DFT results

Task: estimate the HSE06 on r²SCAN geometries result for an O atom (bonded to 2 In and 1 Zn at 1.90 to 2.12 Å) in amorphous InGaZnO4 of low density (5.24 g/cm³) (defect-free, quenched sample 2) (remark: such values missed their lab check; a learned potential made the glass).
Answer: ¹⁷O quadrupolar coupling constant C_Q 4.27 MHz